First-principles data

* fluorine-doped silicate glass (SiOF) with 7 at% F (Si$_{36}$F$_8$O$_{68}$ supercell), reaction Si-F + NH3 → Si-NH2 + HF of one molecule with one Si-F bond, at one 1.58 Å Si–F bond selected for a low product energy, attacked Si coordinated by 1 F and 3 O, leaving F by 1 Si: r2SCAN+rVV10 (remark: barely checked against measurements; the glass is a bond-switching model; probably about 0.2 eV too low, to judge by coupled cluster on molecules) TS energy (relative to the isolated molecule and bare glass) 0.60 eV, activation energy E$_a$ from the lowest-energy pre-reaction state at the bond 0.96 eV
* α-cristobalite SiO2(101) with 4.9 single silanols per nm², Cl atom (bonded to Sn; 4.5 Å above the adsorbate-free surface's top heavy atom) of intact adsorbed SnCl4, coverage 0.61 per nm²: r2SCAN on r2SCAN+rVV10 geometries Bader effective charge of chlorine in the ground state -0.54 e, Bader charge of Cl with the core hole (hole charge included) 0.13 e, Bader electrons gained by the adsorbate upon core-hole creation (overestimates the charge transfer) 0.06
* gas-phase reaction Si(CH3)3(OC(CF3)(CHC(CF3)(O))) → Si(CH3)3(OH) + CF3CCC(CF3)O: ωB97M-V//PBE0-D3(BJ) (remark: not checked against measurements) reaction enthalpy at 298 K 189.5 kJ/mol
* InGaZnO$_4$ (amorphous, low density, 5.53 g/cm³), O atom (bonded to 2 In and 1 Zn; 3.57 Å from the defect) at an O vacancy (charge 0; the missing O was bonded to 2 Ga and 3 Zn; nearest metals Zn at 1.7 Å, Ga at 1.7 Å, Ga at 2.3 Å, Zn at 2.4 Å and Zn at 2.5 Å): LAK on r2SCAN geometries (remark: such values missed their lab check; a learned potential made the glass) ¹⁷O QCC (C_Q) 4.81 MHz
* clean platinum (111) surface, MoO2Cl2 adsorbed on a full inhibitor layer of butanethiol (bound by BuSH → C4H9S* + ½ H2; 5.4 per nm²), 1.67 nm² surface unit cell: transition-state theory on optB88-vdW//r2SCAN+rVV10 (remark: not checked against measurements; with estimated vibrations) Arrhenius activation energy for molecular desorption (400 °C) 0.55 eV, log10 of the molecular desorption rate constant in s⁻¹ at 250 °C 11.1, log10 of the molecular desorption rate constant in s⁻¹ at 400 °C 12.3, log10 of the molecular desorption rate constant in s⁻¹ at 550 °C 13.0
* bare Ir(111) substrate, ordered monolayer of the thiol C8H18S (R-SH → RS* + ½ H2, R = octyl), packing density 4.49 molecules/nm², 2 per supercell: rev-vdW-DF2 number of gauche dihedrals in the tail chains 0 per cell, mean number of adsorbate–substrate bonds 2.5 per molecule, average S–Ir bond length (molecule–surface) 2.47 angstrom
* free-standing rutile (P42/mnm) SnO$_2$(101) slab with 6 cation layers, with 3 adsorbed HF per face in a 27 Å² surface unit cell: r2SCAN+rVV10 (remark: not checked against measurements) avg. cation Bader charge, cation layer no. 1 from surface, avg. of both faces 2.66 e, avg. cation Bader charge, cation layer no. 2 from surface, avg. of both faces 2.60 e, avg. cation Bader charge, cation layer no. 3 from surface, avg. of both faces 2.60 e
* Ge-doped Cu Σ5 (210)[001] symmetric tilt grain boundary (fcc), most stable interstitial site, solute coverage of 1 atom per 0.86 nm²: r2SCAN (remark: this method missed its lab check) energy of the segregated solute minus that of the solute on a substitutional site in bulk Cu 0.09 eV
* MeSH adsorbed on hydroxylated monoclinic ZrO2(-111), with 4.5 bridging OH per nm², non-dissociative adsorption, θ = 0.75 nm⁻²: HSE06-D3//r2SCAN+rVV10 (remark: not checked against measurements; at best metastable, as a reacted form is lower in r2SCAN+rVV10) energy of adsorption, negative when adsorption is favorable -0.97 eV
* ZrO$_2$:Y,Ta (6.25 and 6.25 cat%, respectively) in the monoclinic P21/c phase, zero pressure, one Zr$_{28}$Y$_2$Ta$_2$O$_{64}$ SQS: r2SCAN orientationally averaged static dielectric constant, clamped cell 20.5, ε$_{min}$^S (static, smallest principal value) 16.7, intermediate principal static dielectric constant at constant strain 21.6, highest principal static k value at fixed strain 23.3
* TiSi$_2$ (Fddd, #70), molybdenum diffusing by the vacancy mechanism, occupying the Ti lattice site, associated with a missing Ti atom, lattice constants in the order c > b > a: RPBE on r2SCAN geometries (remark: the same calculation in r2SCAN missed its lab check) activation energy for diffusion with a frozen-in vacancy concentration 4.74 eV
* 3C-SiC, Sc$_{Si}$, N$_{defect}$ = 1e20 cm^-3, charge state -1, free-carrier scattering omitted: HSE06 (partly with r2SCAN force constants) + T-matrix and Boltzmann transport (remark: the same calculation in r2SCAN missed its lab check on dopants that give free carriers; the defect's scattering is probably a little low; may not be converged in the phonon mesh; from a small supercell, whose images affect the defect strongly) relative decrease in lattice thermal conductivity κ$_L$ at 300 K 51 %, extra thermal resistivity at T = 300 K 2.0 m K/kW
* ion-pair dissociation of gaseous GaS into Ga⁺ and S⁻ by electron impact: CCSD(T)//ωB97X-D3(BJ) (remark: not checked against measurements) E$_{th}$ (thermochemical, 0 K) 7.47 eV
* bare (100) face of MgO, surface Mg atom (bonded to 5 O, and to O of the adsorbate; 0.1 Å above the adsorbate-free surface's top heavy atom) beside intact adsorbed EtOH, coverage 0.71 × 10¹⁴ cm⁻²: r2SCAN ΔSCF on r2SCAN+rVV10 geometries binding energy offset of the magnesium 2p3/2 photoemission peak from the substrate's own peak 0.55 eV, ΔBE_initial(Mg 2p3/2) vs. substrate peak 0.33 eV, screening component of the substrate-referenced magnesium 2p3/2 binding-energy shift 0.22 eV
* tetragonal PbTiO$_3$, Cl$_{i}$: HSE06 (remark: the guest may have taken a host atom's site) minimum Cl–Ti interatomic distance in charge state +1 2.43 angstrom, minimum Cl–Ti interatomic distance in charge state -1 2.44 angstrom
* BaPd$_4$B (Pnma, #62), r2SCAN-optimized geometry with lattice parameters b < a < c: r2SCAN+SOC + Boltzmann transport with a constant mean free path (remark: the same calculation in r2SCAN missed its lab check; the mean Hall coefficient's sign depends on the scattering that is assumed; so anisotropic that a polycrystal's value can lie far from the mean) ordinary low-field Hall coefficient R$_H$ for B ∥ a at 295 K (negative for electrons) 14.5 ×10⁻¹⁰ m³/C, ordinary Hall coefficient R$_0$ at 295 K in a weak field parallel to b (negative for electron-like carriers) -4.23 ×10⁻¹⁰ m³/C, low-field ordinary Hall coefficient R$_H$ at 295 K for B ∥ c -8.71 ×10⁻¹⁰ m³/C, low-field ordinary Hall constant at 295 K, averaged over field directions (positive if hole-like) 0.503 ×10⁻¹⁰ m³/C
* gas-phase dissociative ionization e⁻ + AsMe2(NCO) → AsMe(NCO) + CH3⁺ + 2 e⁻: ωB97M-V//ωB97X-D3(BJ) (remark: not checked against measurements) E$_{th}$ (thermochemical, 0 K) 12.45 eV
* Mo(110) with a (2×1) overlayer of 0.5 ML O in threefold hollow sites, reaction RuO4 → RuO3* + O*, 1.12 nm² surface unit cell: r2SCAN+rVV10 (remark: not checked against measurements; other bonds change too) reaction energy from the separated reactants to the adsorbed products -6.95 eV
* TaN (P-6m2), cleavage on the (11-22) plane, WC-type structure, cut between atomic planes 1.03 Å apart, with Ta and N outermost on both sides: r2SCAN traction at a rigid opening displacement of 1.05 Å 39.5 GPa, traction at a rigid opening displacement of 1.4 Å 20.8 GPa, traction at a rigid opening displacement of 1.9 Å 8.55 GPa, traction at a rigid opening displacement of 2.6 Å 4.11 GPa, traction at a rigid opening displacement of 3.6 Å 1.72 GPa
* dissociation of adsorbed SiCl$_3$I into SiCl$_3$* and I* on Si-terminated CoSi$_2$(111): RPBE//rev-vdW-DF2 (remark: not checked against measurements) energy change of the surface reaction, each species adsorbed on its own -0.89 eV
* amorphous Si3N4 with 4.3 NH2 and 4.3 NH per nm², tricarbonyl(1,3-cyclohexadiene)ruthenium adsorbed on a full inhibitor layer of acetic acid (bound by AcOH + NH2* → C2H3O2* + NH3; 4.3 per nm²), less one molecule per cell,, 1.16 nm² cell: transition-state theory on HSE06-D3(BJ)//r2SCAN+rVV10 (remark: not checked against measurements; one patch of a glass that a learned potential made; the slab has a lower form; with estimated vibrations) Arrhenius activation energy for molecular desorption (250 °C) 0.64 eV, log10 of the molecular desorption rate constant in s⁻¹ at 150 °C 10.4, log10 of the molecular desorption rate constant in s⁻¹ at 250 °C 11.9, log10 of the molecular desorption rate constant in s⁻¹ at 350 °C 12.9
* Ta$_5$B$_6$ (Cmmm, #65), r²SCAN geometry, a < c < b setting: r2SCAN ballistic conductance per unit area across the (111) plane 0.575 ×10¹⁵ S/m²
* YNi$_2$Si$_2$ (I4/mmm, #139): r2SCAN+SOC + Boltzmann transport (remark: the same calculation in r2SCAN missed its lab check) phonon-limited electrical resistivity along a at 373 K 26.8 μΩ·cm, phonon-limited electrical resistivity along c at 373 K 15.1 μΩ·cm, average electrical resistivity over crystal directions at 373 K, phonon scattering only 21.3 μΩ·cm
* amorphous SiO$_2$ with one OH group per six Si atoms (Si$_{36}$O$_{75}$H$_6$ model), reaction Si-OH + NH3 → Si-NH2 + H2O of one molecule with one Si-OH bond, for a representative 1.61 Å bond between the Si under attack (bound to 4 O) and the leaving-group O (bound to 1 H and 1 Si, bond angle 125°): transition-state theory on r2SCAN+rVV10 (remark: not checked against measurements; the glass is a bond-switching model; no tunnelling or back reaction) log10 of the frequency factor in s⁻¹ at 25 °C, zero-point term included 15.7, log10 rate coefficient (s⁻¹, molecule already at the bond, 400 °C) 3.9, log10 of the rate in s⁻¹, normalized per bond, at the equilibrium gas loading for 1 bar and 400 °C -3.9, log10 of the frequency factor in s⁻¹ at 400 °C, zero-point term included 14.4, log10 rate coefficient (s⁻¹, molecule already at the bond, 900 °C) 8.0, log10 of the rate in s⁻¹, normalized per bond, at the equilibrium gas loading for 1 bar and 900 °C 0.2